1. tetragonal Ni5Ti4Mg (space group P4/mmm): r2SCAN reflectance dip wavelength 650 nm, R at the reflectance dip 34 %